First-principles data

With r²SCAN, we obtain for SrZnIn3 (space group Cmcm, No. 63) a Zn 3d orbital occupancy per atom of 10, a DOS-weighted average of E − EF over occupied Zn 3d states of -7.65 eV, an In 5s orbital occupancy per atom of 1.2, a DOS-weighted average of E − EF over occupied In 5s states of -5.67 eV, an In 5p orbital occupancy per atom of 2.5 and a DOS-weighted average of E − EF over occupied In 5p states of -2.85 eV.
With r²SCAN, we obtain for La2IrZn3 (space group Cm, No. 8) a La 5d orbital occupancy per atom of 2.6, a DOS-weighted average of E − EF over occupied La 5d states of -2.24 eV, a La 4f orbital occupancy per atom of 0.2, a DOS-weighted average of E − EF over occupied La 4f states of -1.53 eV, an Ir 5d orbital occupancy per atom of 8.2 and a DOS-weighted average of E − EF over occupied Ir 5d states of -2.31 eV.
With r²SCAN, we obtain for Cd6TiO8 (space group Fm-3m, No. 225) a Cd 4d orbital occupancy per atom of 9.9, a barycentre of the filled part of the Cd 4d band referenced to the valence band edge Ev of -6.94 eV, a Ti 3d orbital occupancy per atom of 1.9, a barycentre of the filled part of the Ti 3d band referenced to the valence band edge Ev of -3.41 eV, an O 2p orbital occupancy per atom of 5.2 and a barycentre of the filled part of the O 2p band referenced to the valence band edge Ev of -2.39 eV.
Calculations on MnPt5Cu4 (space group Pmma, No. 51) with r²SCAN yield a Mn 3d orbital occupancy per atom of 5.5, a DOS-weighted average of E − EF over occupied Mn 3d states of -2.99 eV, a Pt 5d orbital occupancy per atom of 9.2, a DOS-weighted average of E − EF over occupied Pt 5d states of -3.11 eV, a Cu 3d orbital occupancy per atom of 9.7 and a DOS-weighted average of E − EF over occupied Cu 3d states of -2.32 eV.
Calculations on Fr2Te (space group Fm-3m, No. 225) with r2SCAN+rVV10 yield a Te 5s orbital occupancy per atom of 1.9, a barycentre of the filled part of the Te 5s band referenced to the valence band edge Ev of -8.99 eV, a Te 5p orbital occupancy per atom of 5.3 and a barycentre of the filled part of the Te 5p band referenced to the valence band edge Ev of -0.34 eV.
Calculations on ScCu2Ga2 (space group P4/nmm, No. 129) with r²SCAN yield a Ga 4p orbital occupancy per atom of 2.7 and a DOS-weighted average of E − EF over occupied Ga 4p states of -3.10 eV.
With r²SCAN, we obtain for BaCuF5 (space group C2/m, No. 12) a Ba 5p orbital occupancy per atom of 6.0, a barycentre of the filled part of the Ba 5p band referenced to the valence band edge Ev of -8.93 eV, a Cu 3d orbital occupancy per atom of 8.7, a barycentre of the filled part of the Cu 3d band referenced to the valence band edge Ev of -3.46 eV, a F 2p orbital occupancy per atom of 5.7 and a barycentre of the filled part of the F 2p band referenced to the valence band edge Ev of -2.05 eV.
Calculations on LaPt2Si (space group Cmcm) with r²SCAN yield a Si 3p orbital occupancy per atom of 2.8 and a DOS-weighted average of E − EF over occupied Si 3p states of -4.41 eV.
With r²SCAN, we obtain for CoTi4S8 (space group C2/m, No. 12) a Co 3d orbital occupancy per atom of 7.6, a DOS-weighted average of E − EF over occupied Co 3d states of -2.11 eV, a Ti 3d orbital occupancy per atom of 2.7, a DOS-weighted average of E − EF over occupied Ti 3d states of -3.55 eV, a S 3p orbital occupancy per atom of 4.6 and a DOS-weighted average of E − EF over occupied S 3p states of -3.83 eV.
With r²SCAN, we obtain for KSn2(PO4)3 (space group R-3) a P 3p orbital occupancy per atom of 1.1, a barycentre of the filled part of the P 3p band referenced to the valence band edge Ev of -4.82 eV, an O 2p orbital occupancy per atom of 5.1 and a barycentre of the filled part of the O 2p band referenced to the valence band edge Ev of -2.48 eV.
With r²SCAN, we obtain for Sr2PdZn2 (space group Amm2) a Pd 4d orbital occupancy per atom of 9.7, a DOS-weighted average of E − EF over occupied Pd 4d states of -2.96 eV, a Zn 3d orbital occupancy per atom of 10 and a DOS-weighted average of E − EF over occupied Zn 3d states of -7.37 eV.
With r²SCAN, we obtain for Ca2GeO4 (space group Fddd) a Ge 4s orbital occupancy per atom of 0.5, a barycentre of the filled part of the Ge 4s band referenced to the valence band edge Ev of -5.96 eV, a Ge 4p orbital occupancy per atom of 1.0, a barycentre of the filled part of the Ge 4p band referenced to the valence band edge Ev of -3.24 eV, an O 2p orbital occupancy per atom of 5.2 and a barycentre of the filled part of the O 2p band referenced to the valence band edge Ev of -1.59 eV.
Calculations on Ba4HfTi3O12 (space group I4mm, No. 107) with r²SCAN yield a Ba 5p orbital occupancy per atom of 5.9, a barycentre of the filled part of the Ba 5p band referenced to the valence band edge Ev of -10.29 eV, a Hf 5d orbital occupancy per atom of 1.8, a barycentre of the filled part of the Hf 5d band referenced to the valence band edge Ev of -3.13 eV, a Ti 3d orbital occupancy per atom of 2.0 and a barycentre of the filled part of the Ti 3d band referenced to the valence band edge Ev of -2.94 eV.
Calculations on Rb2SnW3O12 (space group C2, No. 5) with r²SCAN yield a Rb 4p orbital occupancy per atom of 6.0, a barycentre of the filled part of the Rb 4p band referenced to the valence band edge Ev of -8.79 eV, a Sn 5s orbital occupancy per atom of 0.6, a barycentre of the filled part of the Sn 5s band referenced to the valence band edge Ev of -6.40 eV, a Sn 5p orbital occupancy per atom of 0.8 and a barycentre of the filled part of the Sn 5p band referenced to the valence band edge Ev of -3.86 eV.
With r²SCAN, we obtain for Pd5AlTe (space group P4/mmm, No. 123) a Te 5p orbital occupancy per atom of 4.1 and a DOS-weighted average of E − EF over occupied Te 5p states of -4.93 eV.
Calculations on tetragonal perovskite SrSnO3 with r²SCAN yield a Sn 5s orbital occupancy per atom of 0.6, a barycentre of the filled part of the Sn 5s band referenced to the valence band edge Ev of -6.54 eV, a Sn 5p orbital occupancy per atom of 0.9, a barycentre of the filled part of the Sn 5p band referenced to the valence band edge Ev of -3.65 eV, an O 2p orbital occupancy per atom of 5.2 and a barycentre of the filled part of the O 2p band referenced to the valence band edge Ev of -1.67 eV.
With r²SCAN, we obtain for Ni8Zn36Ga5 (space group P-43m, No. 215) a Ga 4p orbital occupancy per atom of 3.1 and a DOS-weighted average of E − EF over occupied Ga 4p states of -4.48 eV.
With r²SCAN, we obtain for ScTi2Ga4 (space group I4/mmm, No. 139) a Ga 4p orbital occupancy per atom of 2.4 and a DOS-weighted average of E − EF over occupied Ga 4p states of -3.15 eV.
With r²SCAN, we obtain for Zr3RhAu2Al3 (space group P-62m, No. 189) an Al 3p orbital occupancy per atom of 2.5 and a DOS-weighted average of E − EF over occupied Al 3p states of -3.03 eV.
With r²SCAN, we obtain for MnRu5Ga4 (space group P4/mmm, No. 123) a Ga 4p orbital occupancy per atom of 2.1 and a DOS-weighted average of E − EF over occupied Ga 4p states of -4.01 eV.
Calculations on C8H6Br2HgN4 (space group P2_1/c, No. 14) with r2SCAN+rVV10 yield a Hg 5d orbital occupancy per atom of 9.9, a barycentre of the filled part of the Hg 5d band referenced to the valence band edge Ev of -5.54 eV, a C 2p orbital occupancy per atom of 2.5, a barycentre of the filled part of the C 2p band referenced to the valence band edge Ev of -5.51 eV, a N 2p orbital occupancy per atom of 3.4 and a barycentre of the filled part of the N 2p band referenced to the valence band edge Ev of -4.13 eV.
Calculations on Ba2MgPt2In3 (space group Cm, No. 8) with r²SCAN yield an In 5p orbital occupancy per atom of 2.5 and a DOS-weighted average of E − EF over occupied In 5p states of -2.49 eV.
Calculations on C16H12BrN (space group C2, No. 5) with r2SCAN+rVV10 yield a C 2p orbital occupancy per atom of 2.8, a barycentre of the filled part of the C 2p band referenced to the valence band edge Ev of -4.44 eV, a H 1s orbital occupancy per atom of 0.7, a barycentre of the filled part of the H 1s band referenced to the valence band edge Ev of -5.58 eV, a N 2p orbital occupancy per atom of 3.5 and a barycentre of the filled part of the N 2p band referenced to the valence band edge Ev of -3.02 eV.
Calculations on Cu2AgZn (space group Cmcm) with r²SCAN yield a Cu 3d orbital occupancy per atom of 9.8, a DOS-weighted average of E − EF over occupied Cu 3d states of -2.96 eV, an Ag 4d orbital occupancy per atom of 9.8, a DOS-weighted average of E − EF over occupied Ag 4d states of -5.47 eV, a Zn 3d orbital occupancy per atom of 10 and a DOS-weighted average of E − EF over occupied Zn 3d states of -7.71 eV.
With r2SCAN+U, we obtain for fluor-buergerite (NaFe3Al6Si6O21(BO3)3F) a Fe 3d orbital occupancy per atom of 5.6, a barycentre of the filled part of the Fe 3d band referenced to the valence band edge Ev of -5.57 eV, an Al 3p orbital occupancy per atom of 0.7, a barycentre of the filled part of the Al 3p band referenced to the valence band edge Ev of -4.37 eV, a Si 3p orbital occupancy per atom of 0.9 and a barycentre of the filled part of the Si 3p band referenced to the valence band edge Ev of -5.09 eV.
Calculations on Ni10GaB3 (space group Fm-3m) with r²SCAN yield a Ni 3d orbital occupancy per atom of 8.8, a DOS-weighted average of E − EF over occupied Ni 3d states of -2.02 eV, a Ga 4s orbital occupancy per atom of 1.3, a DOS-weighted average of E − EF over occupied Ga 4s states of -7.36 eV, a Ga 4p orbital occupancy per atom of 2.6 and a DOS-weighted average of E − EF over occupied Ga 4p states of -3.92 eV.
Calculations on NbCuGaAl (space group Pmmm) with r²SCAN yield a Nb 4d orbital occupancy per atom of 4.7, a DOS-weighted average of E − EF over occupied Nb 4d states of -2.52 eV, a Cu 3d orbital occupancy per atom of 9.7, a DOS-weighted average of E − EF over occupied Cu 3d states of -3.40 eV, a Ga 4s orbital occupancy per atom of 1.0 and a DOS-weighted average of E − EF over occupied Ga 4s states of -7.46 eV.
Calculations on Mg4Ag15Sn (space group P4/mmm, No. 123) with r²SCAN yield an Ag 4d orbital occupancy per atom of 9.9, a DOS-weighted average of E − EF over occupied Ag 4d states of -5.08 eV, a Sn 5s orbital occupancy per atom of 1.7, a DOS-weighted average of E − EF over occupied Sn 5s states of -7.42 eV, a Sn 5p orbital occupancy per atom of 3.3 and a DOS-weighted average of E − EF over occupied Sn 5p states of -3.26 eV.
Calculations on K4AtBr3 (space group Cmmm, No. 65) with r2SCAN+rVV10 yield a K 3p orbital occupancy per atom of 6.0, a barycentre of the filled part of the K 3p band referenced to the valence band edge Ev of -12.43 eV, an At 6p orbital occupancy per atom of 5.7, a barycentre of the filled part of the At 6p band referenced to the valence band edge Ev of -0.55 eV, a Br 4p orbital occupancy per atom of 5.8 and a barycentre of the filled part of the Br 4p band referenced to the valence band edge Ev of -1.41 eV.
Calculations on C8H12NO5PS2 (space group P2_1/m, No. 11) with r2SCAN+rVV10 yield a C 2p orbital occupancy per atom of 2.9, a barycentre of the filled part of the C 2p band referenced to the valence band edge Ev of -4.49 eV, a H 1s orbital occupancy per atom of 0.7, a barycentre of the filled part of the H 1s band referenced to the valence band edge Ev of -5.44 eV, a P 3p orbital occupancy per atom of 1.3 and a barycentre of the filled part of the P 3p band referenced to the valence band edge Ev of -5.55 eV.
Calculations on MnGe6Se8 (space group R-3) with r2SCAN+rVV10 yield a Mn 3d orbital occupancy per atom of 5.3, a barycentre of the filled part of the Mn 3d band referenced to the valence band edge Ev of -3.61 eV, a Ge 4s orbital occupancy per atom of 1.7, a barycentre of the filled part of the Ge 4s band referenced to the valence band edge Ev of -7.11 eV, a Ge 4p orbital occupancy per atom of 2.1 and a Se 4p orbital occupancy per atom of 4.3.
With r²SCAN, we obtain for La2Pd3AuZn4 (space group P-4m2, No. 115) an Au 5d orbital occupancy per atom of 9.7, a DOS-weighted average of E − EF over occupied Au 5d states of -5.03 eV, a Zn 3d orbital occupancy per atom of 10 and a DOS-weighted average of E − EF over occupied Zn 3d states of -7.40 eV.